Computed values

r2SCAN+rVV10 predicts that the reaction Ta(NMe2)5 → Ta(NMe2)4* + NMe2* (dissociative adsorption) on Rh(111) clean surface (0.99 nm² cell) (remark: crowded by its periodic images; r2SCAN+rVV10's magnetism here may be an artefact) has a zero-point correction to the activation barrier (from the adsorbed state) of -0.03 eV and a zero-point correction to the transition-state energy (relative to the separated reactants) of -0.06 eV.
HSE06 hybrid DFT predicts that Mn incorporated on the Ga sublattice paired with Sc incorporated on the Ga sublattice (Mn_Ga–Sc_Ga) in α-GaN (charge -1, spin 5/2, about Cs symmetry, nucleus: N with 3 Ga at 1.90 to 1.91 Å and 1 Mn at 2.07 Å, 2.07 Å from the atom with the most spin) has a principal ¹⁴N hyperfine value (smallest in size) of 0.93 MHz, a principal ¹⁴N hyperfine value (middle in size) of 0.95 MHz, a principal ¹⁴N hyperfine value (largest in size) of 1.87 MHz and a core-polarization part of the isotropic ¹⁴N hyperfine coupling of -0.25 MHz.
r2SCAN meta-GGA predicts that Pt incorporated on the Al sublattice (Pt_Al) in sapphire (Al2O3) (net spin 1 μB at charge 0 and 2 μB at charge -1) (remark: such barriers missed their lab check, and real ones can be far lower) has a classical capture barrier from the configuration-coordinate curves (electron capture at charge 0) of 0.34 eV, a Marcus capture barrier (electron capture at charge 0) of 0.38 eV and a Marcus capture barrier (hole capture at charge -1) of 0.94 eV.
r2SCAN+rVV10 predicts that the band of the torsion of CH3 bonded to C (mixed with the skeletal bend at N bonded to two C and Hf; 2 modes per cell) at the reacting site after the step O-H* + Hf(NEt2)4 → O-Hf(NEt2)3* + HNEt2 on α-cristobalite SiO2(101) with 4.9 single silanols per nm² (1.6 nm² cell) (remark: not checked against measurements; the product may have lower forms; less sure, as it couples to atoms that were held) has an infrared intensity (per cell, field normal to the surface) of 0.0 km/mol.
r2SCAN + harmonic transition-state theory gives diffusion of interstitial S in Ta2N (No. 162) (at rest S takes a site of N and pushes that atom out, in the fastest direction, within the (001) plane) (remark: not checked against measurements; the lowest interstitial has a host atom off its site, which may take a high barrier to reach; in the undisturbed crystal it would dissolve less, bind to vacancies more strongly and perhaps move faster; one saddle of the network is mostly a move of host atoms, with an assumed prefactor; most of the impurity would be trapped at vacancies, so a measured diffusivity would be lower; reaching this path from the most stable site may cost more) a log10 of the diffusivity in m²/s (100 °C) of -29.5, a log10 of the diffusivity in m²/s (400 °C) of -19.1, a log10 of the diffusivity in m²/s (800 °C) of -14.4, an activation energy of diffusion (Arrhenius slope at 400 °C) of 1.71 eV and a log10 of the diffusion prefactor D0 in m²/s (400 °C) of -6.4.
r2SCAN on PBEsol geometries predicts that randomly placed Pt atoms on Ir sites in Ir (Fm-3m) (25.0 per 100 lattice sites) has a rough share of the projected density of states at the Fermi level (on Ir) of 77 % and a rough share of the projected density of states at the Fermi level (on Pt) of 23 %.
HSE06 on r2SCAN geometries predicts that Al interstitial at the C-core 90° Shockley partial dislocation in SiC (No. 216) (Burgers vector 1/6⟨112⟩, line along ⟨110⟩, glide plane (111), core structure: glide set, with the double-period reconstruction, one defect per 12.3 Å of line) (remark: the same calculation in r2SCAN missed its lab check in Si) has a binding energy to the dislocation (positive if they attract, Fermi level at mid-gap, charge +1 at the core and +3 in the bulk) of 2.44 eV and a binding energy to the dislocation (positive if they attract, charge +3) of 1.71 eV.
HISS predicts that boron substituted for carbon near the interface of SiO2 with the (11-20) face of 4H-SiC (2.2 Å into the 4H-SiC from interface 1) (remark: one site in one model; includes a wider rearrangement of the stack; the same calculation in HSE06 missed its lab check) has a transition level above valence band of 4H-SiC (+3/+2) of 0.09 eV, a transition level above valence band of 4H-SiC (+2/+1) of 0.26 eV and a transition level above valence band of 4H-SiC (+1/-1) of 1.40 eV.
r2SCAN+rVV10 on rescaled PBEsol geometries gives the Ga solute atom at the (100) surface of Cu (No. 225) (unreconstructed, with the step along [011], on the vicinal (9 -1 1) surface with terraces 11.4 Å wide, one Ga per 7.6 Å of step, relative to Ga in place of a top-layer Cu atom in the terrace's middle) (remark: not checked against measurements) a site energy (in place of a step-edge Cu atom) of -0.07 eV, a site energy (in place of a top-layer Cu atom at the step's foot) of 0.12 eV, a site energy (attached to the step as an adatom, with the extra Cu atom at the bulk's energy) of 0.17 eV and a site energy (as an adatom on the terrace, with the extra Cu atom at the bulk's energy) of 0.56 eV.
r2SCAN on r2SCAN+rVV10 geometries predicts that a surface F atom (bonded to Hf; 1.7 Å below the adsorbate-free surface's top heavy atom) beside intact adsorbed PH3 on a-HfO2 with F coverage of 6.7 nm⁻² (coverage 0.84 per nm²) (remark: one small patch, and a learned potential made the glass; the surface is metastable, as it has a lower form; a bond of the surface opens) has a Bader charge of F (ground state) of -0.75 e and a Bader charge of F (with the core hole, counting its charge) of 0.01 e.
DD-r2SCAN predicts that Pd incorporated on the Ga sublattice (Pd_Ga) in monoclinic Ga2O3 (on the Ga site with 6 O neighbours at a mean 2.00 Å, net spin 0 μB at charge +1 and 1 μB at charge 0) (remark: such values missed their lab check) has a relaxation energy (charge +1, from the geometry of charge 0) of 1.28 eV, a Huang Rhys factor (charge +1, from the geometry of charge 0) of 23, an effective phonon energy (charge +1, along the +1/0 configuration coordinate) of 51 meV, a relaxation energy (charge 0, from the geometry of charge +1) of 1.31 eV, a Huang Rhys factor (charge 0, from the geometry of charge +1) of 27 and an effective phonon energy (charge 0, along the +1/0 configuration coordinate) of 44 meV.
TASK on r2SCAN geometries gives crystalline InGaZnO4 (R3m) at a substitutional Ta doping level of 1.4×10²¹/cm³ (Zn-site fraction 11.1%) (crystal with Ga and Zn in separate layers, periodic array of neutral dopants, at the undoped r2SCAN lattice, site symmetry m, no spin-orbit coupling) (remark: the same calculation in HSE06 missed its lab check; another form is close in energy, and other methods may prefer it) a calculated change in the band gap (undoped host with as many electrons in jellium) of -0.052 eV, a rise of the absorption edge (undoped host with as many electrons in jellium) of 1.766 eV, an optical effective mass (undoped host with as many electrons in jellium) of 0.623 m_e and a unscreened plasma energy (undoped host with as many electrons in jellium) of 2.46 eV.
ωB97X-D3(BJ) gives the entrance-channel complex for gas-phase formation of W(GeH2Br)Br4 from WBr5 and GeH2 by insertion (doublet) an entropy at 298 K and 1 bar relative to the separated reactants of -162.4 J/(mol K), a W-H distance (additional bond between the two reactants) of 1.84 Å, a W-H Mayer bond order (additional bond between the two reactants) of 0.47, a total Hirshfeld charge on the first reactant's atoms of -0.03 e and a net spin population on the first reactant's atoms of 1.00.
ωB97M-V//ωB97X-D3(BJ) gives the gas-phase dissociative electron attachment e⁻ + SbH(iPr)2 → Sb(iPr)2 + H⁻ (remark: not checked against measurements) a thermochemical threshold energy at 0 K of 2.06 eV.
DFT-LDA predicts that P42/nmc-phase Hf0.5Zr0.5O2 whose cation sites are 6.25% Ba and whose O sites are 3.12% vacant, the vacancies compensating the dopant (clamped to the polar phase's (001) plane at 0% biaxial strain, in its own lowest orientation, one quasi-random Hf15Zr15Ba2O62 cell) (remark: the same calculation in r2SCAN+rVV10 missed its lab check; the tetragonal cell is distorted, and is tetragonal only on average) has a mean static permittivity (at fixed strain) of 27.1, a static permittivity normal to the film (at fixed strain, with its fourfold axis in the film's plane) of 30.2, a lowest principal static permittivity (at fixed strain) of 24.0, a middle principal static permittivity (at fixed strain) of 27.3 and a highest principal static permittivity (at fixed strain) of 30.2.
RPBE predicts that diffusion of the interstitial C along the (103)[010] symmetric tilt grain boundary in C11b WSi2 (remark: not checked against measurements) has a migration barrier (along [010]) of 2.04 eV, a migration barrier (along [-301]) of 2.88 eV, a migration barrier in the easiest direction minus the bulk's of 1.24 eV and a migration barrier in the easiest direction minus the bulk's, plus the segregation energy of -1.28 eV.
r2SCAN+rVV10 with HSE06 band edges predicts that interstitial Li in monoclinic As2Se3 (P21/c) (in the growth that favours it most, with chemical potentials relative to the elements of -2.1 eV for Li) (remark: a lower state may be missing; not checked against measurements) has a formation energy with Fermi level at valence band top (charge +1) of -0.58 eV and a formation energy with Fermi level in mid gap of 0.42 eV.
HSE06 hybrid DFT gives O interstitial near the amorphous Al2O3/amorphous In3GaZn2O8 interface (2.2 Å into the amorphous Al2O3 from interface 1, bonded to 1 Al + 1 In + 1 O at charge +2, bonded to 2 Al + 1 In at charge -2) (remark: one site in one model; this method missed its lab check) a transition level above valence band of amorphous In3GaZn2O8 (+1/0) of 1.17 eV, a transition level below conduction band of amorphous In3GaZn2O8 (+1/0) of 1.10 eV, a transition level above valence band of amorphous Al2O3 (+1/0) of 1.10 eV and a transition level below conduction band of amorphous Al2O3 (+1/0) of 4.34 eV.
DD-PBE0 on HSE06 geometries gives N incorporated on the O sublattice paired with Si incorporated on the Ge sublattice (N_O–Si_Ge) in rutile GeO2 (No. 136) (charge 0, spin 1/2, about C2v symmetry, nucleus: Ge with 5 O at 1.88 to 1.92 Å and 1 N at 1.93 Å, 1.93 Å from the atom with the most spin, mean of 2 alike) a quadrupole coupling eQVzz/h of ⁷³Ge of 30.5 MHz and a net spin on the atom (in its Voronoi cell) of -0.006 electrons.
LAK ΔSCF on r2SCAN geometries gives an O atom (neighbours In at 2.10 Å (which has 6 O), In at 2.18 Å (6 O), In at 2.20 Å (4 O), In at 2.22 Å (6 O); 2.53 Å from the defect) at interstitial H (charge -1; as H on metal; nearest metals In at 1.8 Å, In at 2.3 Å, Ga at 2.5 Å, In at 3.2 Å and Ga at 3.5 Å) in amorphous InGaO_x (In/Ga = 2/1) (remark: not checked against measurements; a learned potential made the glass; usually not the lowest form at this charge; without the cell's charged background, about 0.2 eV higher per unit of positive charge) a core-level O 1s binding-energy shift (relative to its element's mean in the defect-free film) of -0.69 eV.
r2SCAN meta-GGA predicts that an O atom (bonded to 2 In and 1 Ga; 3.70 Å from the defect) at interstitial H (charge +1; as a hydroxyl; nearest metals Ga at 2.4 Å, Ga at 2.5 Å, Ga at 2.9 Å, In at 3.0 Å and Ga at 3.1 Å) in amorphous InGaO_x (In/Ga = 1/5) (remark: not checked against measurements; a learned potential made the glass; includes a lasting rearrangement of the glass; without the cell's charged background, about 0.2 eV higher per unit of positive charge; with the core hole its sign may differ) has an initial-state O 1s binding-energy shift (relative to its element's mean in the defect-free film) of -0.19 eV and an initial-state O 1s binding-energy shift (relative to the same atom without the defect) of -0.15 eV.
RPBE ΔSCF on r2SCAN+rVV10 geometries predicts that a surface W atom (bonded to H and 10 W; level with the adsorbate-free surface's top heavy atom; one of 2 alike) beside the adsorbed product of the step Et* → CH2=CH2* + H* (earlier: Et is adsorbed alone) on pristine W(110) (coverage 0.88 per nm²) (remark: its lab check passed, but had no case like this; the product may have lower forms) has a core-level W 4f7/2 binding energy (from the Fermi level, calibrated to one measured line) of 31.19 eV and a core-level W 4f7/2 binding-energy shift (relative to the substrate's own line) of -0.20 eV.
DD-PBE0 predicts that interstitial F in a-InGaZnO4 at a reduced density of 4.75 g/cm³ (at a site where it rests at charge -1 as a fluoride ion, with F bonded to Zn at 1.96 Å, Zn at 2.29 Å, Fermi level at the conduction band minimum, against ½F2) (remark: a learned potential made the glass; not checked against measurements; one site in one model) has a formation energy (charge -1) of -4.37 eV.
LAK on r2SCAN geometries predicts that an O atom (bonded to 4 In at 2.10 to 2.31 Å) (the lower in coupling of 2 such) in amorphous In2O3 (defect-free, quenched sample 5) (remark: such values missed their lab check; a learned potential made the glass) has a quadrupole coupling C_Q of ¹⁷O of 2.23 MHz.